Simulation summary

CaAu₆Sb₂ (calcium gold antimonide) [C2/m]
functional: DFT-r2SCAN
DOS(EF): 0.32 per eV per atom

Ni₅Pt₂Ga₂ intermetallic [C2/m]
functional: DFT-r2SCAN
DOS(EF): 0.85 per eV per atom

ZrPdCuAl intermetallic [P3̄m1]
functional: DFT-r2SCAN
DOS(EF): 0.51 per eV per atom

Hf₂ZnIn intermetallic [P4/mmm]
functional: DFT-r2SCAN
DOS(EF): 0.69 per eV per atom

PuBr5Cl [Cm]
functional: r2SCAN+rVV10
DOS(EF): 0.22 per eV per atom

HfTaMnFe intermetallic [F4̄3m]
functional: DFT-r2SCAN
DOS(EF): 0.21 per eV per atom

AgAuSn₂ intermetallic [P2₁/m]
functional: DFT-r2SCAN
DOS(EF): 0.38 per eV per atom

PtCu₅ intermetallic [C2/m]
functional: DFT-r2SCAN
DOS(EF): 0.30 per eV per atom

MgRh₂ intermetallic [Cm]
functional: DFT-r2SCAN
DOS(EF): 0.81 per eV per atom

CoNi₂Al₃ intermetallic [P4/mmm]
functional: DFT-r2SCAN
DOS(EF): 0.34 per eV per atom

Sr₃Rh₂Pd₂As₄ (strontium rhodium palladium arsenide) [P3̄m1]
functional: DFT-r2SCAN
DOS(EF): 0.44 per eV per atom

Ba₂Ag₃InGe₄ (barium silver indium germanide) [P4̄m2]
functional: DFT-r2SCAN
DOS(EF): 0.35 per eV per atom

PdPt₄Zn₅ intermetallic [P4/mmm]
functional: DFT-r2SCAN
DOS(EF): 0.20 per eV per atom

V₁₂MoGe₃ (vanadium molybdenum germanide) [Pmmm]
functional: DFT-r2SCAN
DOS(EF): 0.95 per eV per atom

TiAuIn intermetallic [P6₃/mmc]
functional: DFT-r2SCAN
DOS(EF): 0.43 per eV per atom

CaRu₆P₄ (calcium ruthenium phosphide) [P6̄m2]
functional: DFT-r2SCAN
DOS(EF): 0.40 per eV per atom

Sr₈BiSb₅ (strontium bismuth antimonide) [I4̄]
functional: r2SCAN+rVV10
DOS(EF): 0.81 per eV per atom

Hf₆IrSe₂ (hafnium iridium selenide) [P6̄2m]
functional: DFT-r2SCAN
DOS(EF): 0.48 per eV per atom

BaY₅Bi₆ intermetallic [C2/m]
functional: r2SCAN+rVV10
DOS(EF): 0.23 per eV per atom

AuSbSe [Pmn2₁]
functional: r2SCAN+rVV10
DOS(EF): 0.19 per eV per atom

HfNi6Sn [P4/mmm]
functional: DFT-r2SCAN
DOS(EF): 0.24 per eV per atom

Y₃In intermetallic [Pm3̄m]
functional: DFT-r2SCAN
DOS(EF): 0.69 per eV per atom

Y₅ZrP₆ (yttrium zirconium phosphide) [C2/m]
functional: DFT-r2SCAN
DOS(EF): 0.17 per eV per atom

Ti2CSb [R-3m]
functional: DFT-r2SCAN
DOS(EF): 0.76 per eV per atom

V2RhPt3 [Pmm2]
functional: DFT-r2SCAN
DOS(EF): 0.68 per eV per atom

Ba₆Ga₅O (barium gallium oxide) [R3̄c]
functional: DFT-r2SCAN
DOS(EF): 0.40 per eV per atom

SrNi₂B₂ (strontium nickel boride) [Cmcm]
functional: DFT-r2SCAN
DOS(EF): 0.34 per eV per atom

Sc4Ni2ZnGa [R-3m]
functional: DFT-r2SCAN
DOS(EF): 0.63 per eV per atom

V₂Pd₈Ge (vanadium palladium germanide) [Immm]
functional: DFT-r2SCAN
DOS(EF): 0.67 per eV per atom

V₄Sc₂Si₃C₃ [C2/c]
functional: DFT-r2SCAN
DOS(EF): 0.63 per eV per atom

Ca₂MgPd₄Si₃ (calcium magnesium palladium silicide) [P4̄m2]
functional: DFT-r2SCAN
DOS(EF): 0.50 per eV per atom

Ni₄Zn₃Al intermetallic [P4/mmm]
functional: DFT-r2SCAN
DOS(EF): 0.38 per eV per atom